Computed values

formula; symmetry; theory; remark; result
intermetallic MnFe2Pd3; Pmmm; PBEsol; -; calculated band gap 0.0 eV
GeBiSbSe4; I-4m2; r²SCAN; doubtful: it includes the strain energy of another functional's geometry; heat of formation -0.2 eV atom⁻¹